r²SCAN+rVV10 and r²SCAN gives AlCuSe4Sn [I-4] a m* (hole polaron) of 0.90 m₀.

G₀W₀@r²SCAN predicts that CaO6V2 [C2/m] (r2SCAN-optimized structure) has a theoretical VBM–CBM gap of 4.88 eV.

r²SCAN+rVV10 predicts that the 197Au Mössbauer spectrum of As5AuLa6 [C2/m] has an Au quadrupole splitting of -0.44 mm/s, a gold electric field gradient (Vzz) of -3.84 ×10²¹ V/m² and a (Vxx − Vyy)/Vzz at the Au site of 0.72.

r²SCAN with HSE06 band edges gives a W-on-Hf antisite in cubic HfO8W2 a (2+/+) double donor level above the valence band of 3.02 eV, a (2+/+) double donor level below the conduction band of 2.42 eV, a (+/0) donor level above the valence band of 3.65 eV, a donor ionization energy (+/0) of 1.79 eV, an acceptor ionization energy (0/-) of 4.29 eV and a (0/-) acceptor level below the conduction band of 1.15 eV.

r²SCAN + spin-orbit coupling predicts that AlSiTe3 [P-31m] (remark: The undoped crystal's own electrons and holes change the coefficient by 10 μV/K or more up to 10¹⁸ per cm³ at 900 K, and the second set's often at heavier doping and lower temperature too. Those values hang on the gap, and on giving electrons and holes the same relaxation time. r2SCAN usually makes a gap too narrow. HSE06 gives these bands a gap of 1.47 eV) has an undoped thermopower S at 600 K with relaxation time inversely proportional to the DOS of -5 μV K⁻¹.

r²SCAN+U predicts that B4CaMo3O12 [C2] has a Ca RMS displacement per axis at 298 K of 0.092 Å, a Mo RMS displacement per axis at 298 K of 0.060 Å, a B RMS displacement per axis at 298 K of 0.073 Å and an O RMS displacement per axis at 298 K of 0.088 Å.

r²SCAN+rVV10 with HSE06 band edges predicts that Sr(111) on LaInO3(010) (orthorhombic perovskite structure) (remark: the interface didn't stay intact) has an n-type Schottky barrier of 0.74 eV.

r²SCAN gives AuInSn2 [Cmcm] a gold electric field gradient (Vzz) of 3.22 ×10²¹ V/m², a (Vxx − Vyy)/Vzz at the Au site of 0.02, an Au quadrupolar coupling magnitude of 42.6 MHz and a highest zero-field quadrupole resonance frequency of the Au nuclei of 21.3 MHz.